First-principles data

Crystal	Symmetry	Method	Result	expt.
Y3Fe2Ni4 intermetallic	C2/m	DFT-r2SCAN	maximum local spin magnetic moment μ_spin within a sphere 2.85 μ_B	-
magnesium titanium fluoride (MgTiF5)	C2/c	r2SCAN+U	maximum local spin magnetic moment μ_spin within a sphere 0.69 μ_B; average spin splitting within 1 eV below the valence band maximum 0.008 eV; average spin splitting in the lowest 1 eV of unoccupied states 0.016 eV; energy difference E_non-AM − E_AM between the most stable non-altermagnetic and altermagnetic orders 0.0 meV per magnetic atom	-
FeCrO2F2	Pmm2	r2SCAN+U+rVV10	maximum local spin magnetic moment μ_spin within a sphere 3.98 μ_B	-
Li2MnF5	C2/c	r2SCAN+U	maximum local spin magnetic moment μ_spin within a sphere 3.29 μ_B; energy difference E_non-AM − E_AM between the most stable non-altermagnetic and altermagnetic orders -0.4 meV per magnetic atom	-
UPdIn intermetallic	P-62m	DFT-r2SCAN	maximum local spin magnetic moment μ_spin within a sphere 2.52 μ_B	ordered moment 1.5 μB (ZrNiAl type, single crystal, for U, square-up +-++- structure below 8.5 K, neutron diffraction)
hafnium manganese arsenide (HfMnAs)	Pnma	DFT-r2SCAN	maximum local spin magnetic moment μ_spin within a sphere 2.92 μ_B; average spin splitting within 1 eV below the valence band maximum 0.078 eV; average spin splitting in the lowest 1 eV of unoccupied states 0.099 eV; max. current spin polarization P_max 30 %; energy difference E_non-AM − E_AM between the most stable non-altermagnetic and altermagnetic orders 15 meV per magnetic atom	-
francium sodium molybdenum bromide (Fr2NaMoBr6)	Fm-3m	r2SCAN+U+rVV10	maximum local spin magnetic moment μ_spin within a sphere 2.31 μ_B	-
AmTiSiO5	Cc	r2SCAN+U	maximum local spin magnetic moment μ_spin within a sphere 5.66 μ_B; average spin splitting within 1 eV below the valence band maximum 0.017 eV; average spin splitting in the lowest 1 eV of unoccupied states 0.025 eV	-
Cr5Rh6Ge	Immm	DFT-r2SCAN	maximum local spin magnetic moment μ_spin within a sphere 2.92 μ_B	-
europium palladium germanide (EuPd2Ge)	Pnma	DFT-r2SCAN	maximum local spin magnetic moment μ_spin within a sphere 6.71 μ_B; average spin splitting within 1 eV below the valence band maximum 0.010 eV; average spin splitting in the lowest 1 eV of unoccupied states 0.037 eV; energy difference E_non-AM − E_AM between the most stable non-altermagnetic and altermagnetic orders 0.0 meV per magnetic atom	-
barium magnesium molybdenum oxide (Ba3MgMo2O9)	C2	r2SCAN+U	maximum local spin magnetic moment μ_spin within a sphere 0.49 μ_B; energy difference E_non-AM − E_AM between the most stable non-altermagnetic and altermagnetic orders -26 meV per magnetic atom	-
silver copper fluoride (AgCuF3)	C2/m	r2SCAN+U	maximum local spin magnetic moment μ_spin within a sphere 0.78 μ_B	-